crystal & symmetry & case & theory & remark & result \\
\hline
AlTi$_{4}$GeC$_{2}$ & P$\bar{6}$m2 & - & rVV10 & - & mean density of states in a window of roughly ±0.2 eV centred on E$_{F}$ 0.402 states/eV per atom \\
PtOF3 & C2/m & on the lattice of NiOF3 & LDA & - & mean density of states in a window of roughly ±0.2 eV centred on E$_{F}$ 1.064 states/eV per atom \\
RhAuMnHf & F$\bar{4}$3m & on the lattice of HfMnIrRh & WC & - & mean density of states in a window of roughly ±0.2 eV centred on E$_{F}$ 0.738 states/eV per atom; Fermi-surface average of v$_{F}$ 5.107 10⁵ m/s; near-E$_{F}$ spin polarization -22.16 %; maximum local spin moment 3.755 Bohr magnetons \\
Al$_{4}$FeCr$_{3}$ & P4/mmm & - & LDA & not the ground state & mean density of states in a window of roughly ±0.2 eV centred on E$_{F}$ 0.928 states/eV per atom; near-E$_{F}$ spin polarization -12.92 %; maximum local spin moment 2.160 Bohr magnetons \\
Tl$_{6}$Pd & P4/mmm & on the lattice of PdIn6 & SOGGA & - & mean density of states in a window of roughly ±0.2 eV centred on E$_{F}$ 0.503 states/eV per atom \\
CoLaGe & P4/nmm & -1.5% biaxial strain in the (001) plane & HSE06 & - & mean density of states in a window of roughly ±0.2 eV centred on E$_{F}$ 0.488 states/eV per atom; near-E$_{F}$ spin polarization -6.71 %; maximum local spin moment 0.884 Bohr magnetons \\
AlAgCu$_{4}$ & C2/m & - & r2SCAN & - & mean density of states in a window of roughly ±0.2 eV centred on E$_{F}$ 0.288 states/eV per atom; G$_{VRH}$ 39.14 GPa; modulus of elasticity (Hill average) 107.5 GPa; Poisson's ratio (Voigt–Reuss–Hill average) 0.373; v$_{L}$ (polycrystal) 4.817 km s⁻¹; v$_{t}$ (polycrystal) 2.165 km s⁻¹ \\
AlTl$_{8}$ & I4/mmm & - & mBEEF & - & mean density of states in a window of roughly ±0.2 eV centred on E$_{F}$ 0.479 states/eV per atom \\
Cu$_{2}$Nb & I4/mmm & on the lattice of MoCu2 & r2SCAN & - & mean density of states in a window of roughly ±0.2 eV centred on E$_{F}$ 0.590 states/eV per atom; Fermi-surface average of v$_{F}$ 6.292 10⁵ m/s; G$_{VRH}$ 68.61 GPa; modulus of elasticity (Hill average) 186.4 GPa; elastic constant C$_{11}$ 335.9 GPa; elastic constant C$_{12}$ 152.8 GPa \\
Ga3AlAsBi3 & Pmm2 & - & rSCAN & - & mean density of states in a window of roughly ±0.2 eV centred on E$_{F}$ 0.032 states/eV per atom \\
AuTa$_{3}$ & Cmmm & at 8 GPa & PBEsol+SOC & - & mean density of states in a window of roughly ±0.2 eV centred on E$_{F}$ 0.755 states/eV per atom; Fermi-surface average of v$_{F}$ 4.067 10⁵ m/s \\
NbC & P$\bar{6}$m2 & - & SCAN & - & mean density of states in a window of roughly ±0.2 eV centred on E$_{F}$ 0.800 states/eV per atom; Fermi-surface average of v$_{F}$ 3.683 10⁵ m/s \\
Al$_{5}$N$_{2}$P$_{2}$Sb & R3m & on the lattice of Ga5N2P2Sb & mBEEF & doubtful & mean density of states in a window of roughly ±0.2 eV centred on E$_{F}$ 0.160 states/eV per atom \\
GaPd$_{2}$Ba & R$\bar{3}$m & - & MS2 & - & mean density of states in a window of roughly ±0.2 eV centred on E$_{F}$ 0.482 states/eV per atom; Fermi-surface average of v$_{F}$ 5.110 10⁵ m/s \\
AuAlSe2 & R3m & - & r2SCAN & - & mean density of states in a window of roughly ±0.2 eV centred on E$_{F}$ 0.137 states/eV per atom \\
In$_{6}$NiCo & P4/mmm & - & LDA & - & mean density of states in a window of roughly ±0.2 eV centred on E$_{F}$ 0.584 states/eV per atom; near-E$_{F}$ spin polarization -0.96 %; maximum local spin moment 0.442 Bohr magnetons \\